* Mn in bcc Mo (at the Σ3 (110) twist GB), substituting for Mo, 4.75 solute atoms per nm²: LDA Mn impurity moment 2.00 μB
* reaction Ir(C2H4)2(Cp)* → Ir(C2H4)2* + (Cp)* on Ir(111) precovered with 5.0 O per nm², 1.61 nm² cell: r2SCAN+rVV10//rev-vdW-DF2 (remark: the same calculation in rev-vdW-DF2 missed its lab check on clean surfaces' barriers; any barrier to entering the layer is left out; the saddle is mainly another motion than the bond's breaking) TS energy vs. gas-phase reactant -0.40 eV
* α-Al₂O₃ (0001) (hydroxylated, bridging OH: 15.3 nm⁻²), Cl atom (in ClHSi; bonded to Si; accepting an H bond from O) of the adsorbed product of the step O-H* + O-SiHCl2* → (O)2SiHCl* + HCl (earlier: SiHCl3 binds at O-H and loses Cl as HCl), coverage 0.73 per nm²: PBEsol ΔSCF on r2SCAN+rVV10 geometries (remark: not checked against measurements; the product may have lower forms) Cl 2p3/2 binding energy shift relative to Cl bonded to Si in gas-phase SiHCl₃ -3.50 eV
* amorphous ternary oxide containing gallium and zinc in a mole ratio of 2 to 1, Ga atom (bonded to 4 O; 3.53 Å from the defect) at an O vacancy with one H 2.0 Å away (charge -1; as H on metal; the missing O was bonded to 2 Ga and 2 Zn; the metals nearest to the vacant site are Ga at 1.5 Å, Zn at 1.6 Å, Ga at 2.0 Å, Zn at 2.7 Å and Zn at 2.8 Å): LAK on r2SCAN geometries (remark: such values missed their lab check; a learned potential made the glass; metals trap two of the electrons) C_Q (e²qQ/h) of ⁷¹Ga -21.8 MHz
* silicon (amorphous, hydrogenated, 10 at.% H, cell formula H₁₂Si₁₀₈), reaction Si-H + H2S → Si-SH + H2 of one molecule with one Si-H bond, at one 1.49 Å bond picked as typical, with the attacked Si bonded to 2 H and 2 Si, and the leaving H to 1 Si: rev-vdW-DF2 on r2SCAN+rVV10 geometries (remark: not checked against measurements; a learned potential made the glass; some cells of the glass have a lower form) encounter complex energy relative to the infinitely separated molecule and glass 0.16 eV
* tetragonal molybdenum disilicide [I4/mmm], unsupported 1.19-nm-thick nanosheet with (101) faces, made, 12 atomic layers, both faces Si-terminated and cut 0.99 Å above the next Mo layer, with 7.4 O atoms/nm² adsorbed in an ordered layer on the top face, 300 K, current along [010]: PBEsol on rescaled r2SCAN geometries (remark: not checked against measurements) G_ball/W (ΔE_F = -0.2 eV) 8.23 G₀/nm, G_ball/W (ΔE_F = -0.1 eV) 8.51 G₀/nm, G_ball/W (ΔE_F = +0.1 eV) 5.77 G₀/nm, G_ball/W (ΔE_F = +0.2 eV) 5.54 G₀/nm
* cubic aluminum [Fm3̄m], Os_Al at the 60° 1/2⟨110⟩ dislocation, Burgers vector 1/2⟨110⟩, line along ⟨110⟩, glide plane (111), one defect per 8.5 Å of line: r2SCAN on PBEsol geometries (remark: this method missed its lab check) dislocation binding energy E_b (E_b > 0 means attraction) 0.23 eV
* amorphous indium gallium zinc oxide with an atomic ratio of In:Ga:Zn = 3:1:2, O atom (bonded to 3 In and 1 Zn; to 4 In and 1 Zn without the defect; 3.67 Å from the defect) at interstitial H (charge +1; as a hydroxyl; nearest metals Ga at 2.3 Å, In at 2.7 Å, In at 2.7 Å, In at 2.9 Å and In at 2.9 Å): LAK on r2SCAN geometries (remark: such values missed their lab check; a learned potential made the glass; includes a lasting rearrangement of the glass) ¹⁷O quadrupole coupling C_Q (eQV_zz/h) 2.37 MHz
* Mg-substituted polar orthorhombic Hf₀.₇₅Zr₀.₂₅O₂ with Mg on 6.25% of cation sites and 3.12% of the O sites vacant to compensate it, stress-free, one quasi-random Hf23Zr7Mg2O62 cell, single domain, axis 1 the long one and 3 along the polarization as counted from fluorite: LDA (remark: not checked against measurements) e33 piezoelectric coefficient -0.93 C/m2, e31 piezoelectric coefficient -0.41 C/m2, e32 piezoelectric coefficient -1.02 C/m2, e15 piezoelectric coefficient 0.07 C/m2, e24 piezoelectric coefficient 0.75 C/m2
* reaction [Sc(H₃SiO₄)(H₂O)₅]²⁺ ⇌ [Sc(H₃SiO₄)(OH)(H₂O)₄]⁺ + H⁺ in aqueous solution, ligand, in any protonation state: silicate: r2SCAN-D4/SMD//B3LYP-D4 with no outer waters and a literature proton hydration energy (remark: the same calculation in ωB97M-V/SMD missed its lab check; the method's mean absolute error on like measurements is 4.0 log units; a structure keeps a stray imaginary mode) negative base-10 logarithm of the acid dissociation constant at 25 °C 2.8
* B at the coincidence interface of Ru(0001) with two sheets of graphene, one solute atom per 0.82 nm², matched at 13:16 surface cells, rotated by 13.9°, graphene strained by -1% and -1%: r2SCAN+rVV10 (remark: not checked against measurements; an idealized interface, with no sites tried inside the graphene) ΔE_seg for the lowest-energy segregation site, bulk Ru interstitial reference (negative = attractive) -0.75 eV
* amorphous indium gallium zinc oxide with an atomic ratio of In:Ga:Zn = 3:2:1, O atom (bonded to 2 In, 1 Ga and 1 Zn at 1.81 to 2.47 Å), defect-free, quenched sample 5: LAK on r2SCAN geometries (remark: such values missed their lab check; a learned potential made the glass) ¹⁷O quadrupole coupling C_Q (eQV_zz/h) 3.05 MHz
* reaction SiCl* → Cl* + Si* on Ru/Si-terminated CsCl-type RuSi(110) precovered with 6.2 P per nm², 0.97 nm² cell: r2SCAN+rVV10//rev-vdW-DF2 (remark: not checked against measurements; the surface itself rearranges) reaction energy with each species adsorbed separately 1.00 eV
* monoclinic HfO₂(001) after fluorination, with 7.6 F atoms/nm² in bridge sites, O atom (bonded to C) of intact adsorbed CO, coverage 0.95 per nm²: r2SCAN ΔSCF on r2SCAN+rVV10 geometries (remark: not checked against measurements; one of several forms of this termination; the surface is metastable, as it has a lower form; less sure, as electrons probably drifted into a level that the hole pulls down) O 1s binding energy shift relative to O bonded to C in gas-phase CO -1.14 eV, O 1s core-level shift minus its initial-state part, relative to O bonded to C in gas-phase CO -2.50 eV
* HF₂⁻-mediated Ge–O bond cleavage in Ge(GeH₃)₃–OGeH₃ in water, a cluster model of germanium's native oxide, 3 further explicit waters, etchant at 1 mol/L, associative path: ωB97M-V/C-PCM//B3LYP-D4 (remark: this method missed its lab check; the change with temperature is unreliable) log10 of the per-bond transition state theory rate in s⁻¹ at 80 °C in 1 M etchant -0.1
* monoclinic ZrO2 [P21/c], Ti on Zr's site next to a vacancy of O, charge +2, on the O site with 3 Zr at 2.05 to 2.16 Å: r2SCAN Bader atomic charge at a single O site (distance to defect centre: 1.9 Å) -1.28 e, Bader atomic charge at a single O site (distance to defect centre: 2.0 Å) -1.23 e, Bader atomic charge at a single O site (distance to defect centre: 2.2 Å) -1.31 e, Bader atomic charge at a single O site (distance to defect centre: 2.4 Å) -1.33 e, Bader atomic charge at a single Zr site (distance to defect centre: 2.8 Å) 2.64 e, 2-atom average of the O net atomic charge (Bader) at 2.9 Å from the defect center -1.29 e
* In₀.₅Ga₀.₅As(110) (clean surface), surface In atom (bonded to 3 As, and to N of the adsorbate; 0.4 Å below the adsorbate-free surface's top heavy atom) beside intact adsorbed SiMe2(NMe2)2, coverage 0.69 per nm²: r2SCAN+rVV10 (remark: the alloy is an ordered stand-in) smallest bonded In–As distance 2.62 Å, distance from In to its farthest bonded As neighbor 2.67 Å, r(In_surf–N_ads) 2.39 Å
* SiH₂I₂ on Mo₃Si(110) with Si termination and an I precoverage of 5.9 per nm², 1.35 nm² cell: RPBE//rev-vdW-DF2 (remark: the same calculation in rev-vdW-DF2 missed its lab check on clean surfaces) adsorption energy (negative values indicate binding) 0.21 eV
* hexagonal gallium nitride, Mn–F complex (Mn_Ga–Fᵢ), charge 0, spin 3/2, about Cs symmetry, nucleus: Ga with 4 N at 1.94 to 1.98 Å, 3.22 Å from the atom with the most spin: r2SCAN on HSE06 geometries (remark: the isotropic part lacks core polarization; in a test radical the isotropic part was over 25% off the all-electron value) isotropic hf interaction constant a of ⁶⁹Ga 27.9 MHz, Ga-69 dipolar hyperfine constant A_dip (A∥ = A_iso + 2A_dip) 2.02 MHz
* cubic boron arsenide, Mn substituting for B: r2SCAN with HSE06 band edges (remark: a further charge may be stable; this method missed its lab check) maximum stable charge state, q_max 1 e, lowest value of q among the stable charge states -1 e
* amorphous ternary oxide containing gallium and zinc in a mole ratio of 1 to 1, O atom (bonded to 1 Ga and 3 Zn; 3.98 Å from the defect) at an O vacancy (charge 0; the missing O was bonded to 1 Ga and 2 Zn; nearest metals Ga at 1.5 Å, Zn at 1.8 Å, Zn at 2.1 Å, Ga at 2.8 Å and Ga at 3.3 Å): r2SCAN (remark: not checked against measurements; a learned potential made the glass; with the core hole its sign may differ) initial-state ΔBE(O 1s) vs. the O mean in the defect-free film -0.12 eV, change in the atom's initial-state O 1s binding energy on introducing the defect -0.04 eV
* amorphous ternary oxide containing indium and gallium in a mole ratio of 1 to 5, Ga atom (with a share of the trapped electrons; neighbours O at 1.81, 1.89 and 1.91 Å; nearest metal In at 2.48 Å; 2.23 Å from the defect) at an O vacancy holding one H (charge -1; as H on metal; the missing O was bonded to 1 In and 2 Ga; nearest metals In at 1.8 Å, Ga at 2.0 Å, Ga at 2.2 Å, Ga at 3.3 Å and Ga at 3.5 Å): r2SCAN (remark: such values missed their lab check; a learned potential made the glass; metals trap two of the electrons, and in HSE06 such forms are almost never as stable as charge +1) C_Q (e²qQ/h) of ⁷¹Ga -24.4 MHz, quadrupolar asymmetry parameter η_Q 0.18
* cubic SrTiO3 [Pm-3m], vanadium (V, which isn't a vacancy) on Sr's site: G₀W₀@r2SCAN + r2SCAN relaxation energies (remark: less sure for a partly filled d or f shell; a charge may not be stable; the host's gap is unsure; not converged with the cell's size; not checked against measurements) (2+/3+) charge transition level above the VBM 1.53 eV
* non-crystalline HfO₂ layer over a non-crystalline Al₂O₃ underlayer, O atom (bonded to 2 Al at 1.75 to 1.76 Å and 1 Hf at 2.11 Å; 2.4 Å from the defect's centre; 0.9 Å into the amorphous Al2O3 from the interface) at interstitial H (charge -1; 0.1 Å into the amorphous HfO2 from the interface) in a stack: HSE06 ΔSCF (remark: atoms' shifts narrowly missed their lab check; one small model of the interface; includes a wider rearrangement of the stack) change in the same atom's O 1s binding energy on introducing the defect -0.57 eV
* substitutional Cu on the Sc site at the Al₃Sc(111)/Ru(0001) coincidence interface, one solute atom per 0.87 nm², matched at 3:13 surface cells, rotated by 16.1°, Ru strained by 2.7% and 2.7%: r2SCAN (remark: this method missed its lab check; an idealized interface, with no sites tried inside the Ru; the conductor would break within itself first) change in ideal work of separation per segregant atom, Rice-Wang thermodynamic model, segregant on the Al₃Sc fracture surface (negative if embrittling) 0.93 eV, change in ideal work of separation per unit area on solute segregation, solute remaining on the Al₃Sc surface 0.17 J/m2
* reactant complex of the gas-phase oxidative addition WCp2 + SiH2Cl2 → W(SiH2Cl)Cp2Cl, triplet: r2SCAN-D4//ωB97X-D3(BJ) (remark: not checked against measurements; strong spin-orbit coupling is left out) enthalpy relative to the separated reactants at 298 K -42.9 kJ/mol
* gas-phase protonolysis CpIn + HI → InI + CpH: transition-state theory with Eckart tunneling on r2SCAN-D4//ωB97X-D3(BJ) (remark: the same calculation in ωB97M-V missed its lab check on rates) log₁₀ of the second-order rate constant (cm³ molecule⁻¹ s⁻¹) in the infinite-pressure limit at 100 °C -15.4, log₁₀ of the second-order rate constant (cm³ molecule⁻¹ s⁻¹) in the infinite-pressure limit at 200 °C -14.9, log₁₀ of the second-order rate constant (cm³ molecule⁻¹ s⁻¹) in the infinite-pressure limit at 300 °C -14.5, log₁₀ of the second-order rate constant (cm³ molecule⁻¹ s⁻¹) in the infinite-pressure limit at 400 °C -14.2
* amorphous ternary oxide containing gallium and zinc in a mole ratio of 5 to 1, O atom (bonded to 2 Ga and 1 Zn; 3.24 Å from the defect) at an O vacancy (charge +2; the missing O was bonded to 2 Ga and 1 Zn; nearest metals Ga at 1.8 Å, Zn at 2.4 Å, Ga at 2.5 Å, Ga at 3.2 Å and Ga at 3.5 Å): r2SCAN (remark: not checked against measurements; a learned potential made the glass; without the cell's charged background, about 0.2 eV higher per unit of positive charge; with the core hole its sign may differ) initial-state ΔBE(O 1s) vs. the O mean in the defect-free film 0.01 eV, change in the atom's initial-state O 1s binding energy on introducing the defect 0.33 eV
* hydroxylated In₂O₃ (bixbyite) (111), 3.4 bridging OH/nm^2, reaction (O)2InMe* + H2O → (O)2In(OH)* + CH4 (co-reactant's ligand exchange; following O-H* + InMe3 → O-InMe2* + CH4 and then O-H* + O-InMe2* → (O)2InMe* + CH4; the grafted In is bonded to three O of the surface), 1.78 nm² cell: ωB97M-V//r2SCAN+rVV10 (remark: not checked against measurements) adsorption energy before reaction (negative if bound) -0.90 eV, reaction energy from separated reactants to separated products -0.18 eV, energy of the adsorbed products relative to the separated reactants, before desorption -0.38 eV, E_des of the gaseous product 0.19 eV
* amorphous ternary oxide containing indium and zinc in a mole ratio of 1 to 5, Zn atom (bonded to 4 O; 3.92 Å from the defect) at an O vacancy (charge +2; the missing O was bonded to 1 In and 3 Zn; nearest metals Zn at 2.2 Å, In at 2.3 Å, Zn at 2.3 Å, Zn at 2.5 Å and Zn at 3.3 Å): r2SCAN (remark: such values missed their lab check; a learned potential made the glass) QCC C_Q for Zn-67 -10.5 MHz, quadrupolar asymmetry parameter η_Q 0.63
* (2×1)-reconstructed Si(100) surface with each dimer atom capped by a single Cl, etch step Cl2(g) → Cl (held as an anion, near the surface but with no covalent bond to it) + Cl (on the site's own Si and its neighbour Si), with the surface's Si-Si (the named bond) parted (the first reaction of Cl2 near the Si-Si dimer bond of (*Si)2(*SiCl)SiCl; biaxially strained by -2%), 1.14 nm² cell: r2SCAN+rVV10 (remark: not checked against measurements) reactant adsorption energy (negative if bound) -0.18 eV, product energy minus the sum of the isolated reactant energies -0.07 eV
* H_i in the interfacial region of Si₄O₅N₂ on Si(001), 0.0 Å into the amorphous Si4O5N2 from interface 1, bonded to 1 Si at charge +1, bonded to 1 Si at charge -1: TASK (remark: one site in one model; shallow levels aren't counted; includes a wider rearrangement of the stack; its rebonding leaves an atom further out short of a bond) charge state of lowest formation energy with E_F at the silicon valence band edge 1 e, equilibrium charge state at E_F = E_C in Si -1 e